* Al3GaO4 (space group C2): DFT (PBEsol) (remark: doubtful) electron effective mass m* 0.87 m_e
* Cs6Ag3AuI2 (space group C2): DFT (r2SCAN) (remark: doubtful) electron effective mass m* 0.76 m_e